| formula | space group | method | volume per atom [Å^3/atom] |
|---|---|---|---|
| Ag8HgCd15Al8S32 | I-4 | r2SCANh | 23 |